{"formula": "Eu4MgSe2Te3", "sg": "R3m, rhombohedral", "xc": "MACE-MPA-0 (machine-learned potential)", "average volume per atom [A^3/atom]": 31}